* am-GeSe: HSE06 on r2SCAN+rVV10 cells (remark: a learned potential made the glass) calculated gap with tail states 1.33 eV